First-principles data

With rVV10, we obtain for GaAsSe4 in P-42c, No. 112 an E_f of -0.1 eV per atom.
Calculations on LuYPd4Al2 in P-6m2, No. 187 with PET-OMat-S (machine-learned potential) yield a bulk modulus K of 105 GPa.